compound & method & remark & shortest interatomic distance to N at the equilibrium adsorption site (lowest in energy) [Å] & height above the topmost atom of the clean surface at the most stable adsorption site [Å] & atoms-in-molecules (AIM) charge at the lowest-energy site [e] & absolute Hirshfeld spin moment of the adatom at its most stable site [μB] \\
\hline
one silver atom adsorbed on the bare (0001) face of β-phase Si3N4 & r²SCAN+rVV10 & it lies within the top layers, so is no ordinary adatom; the surface is metastable, as it has a lower form & 2.30 & 0.25 & 0.48 & 0.06 \\